DFT results

r2SCAN+SOC predicts that Ca2Pd2Ge [C2/c] has a density of states within about 0.2 eV of the Fermi energy of 0.505 states/eV per atom.